Simulation summary

With a switching path (energies and Berry phases in r2SCAN+rVV10), we obtain for CuI7 [P1, triclinic] an ideal switching field of 3.8 MV/cm.
With a switching path (energies and Berry phases in r2SCAN+rVV10), we obtain for PbHg2Br3Cl3 [R3] an ideal switching field of 15.7 MV/cm.
Calculations on CsLaSnSe4 [P21] with a switching path (energies and Berry phases in r2SCAN+rVV10) yield an ideal switching field of 8.3 MV/cm.
With a switching path (energies and Berry phases in r2SCAN), we obtain for AlSnF5 [P4, tetragonal] an ideal switching field of 27.6 MV/cm.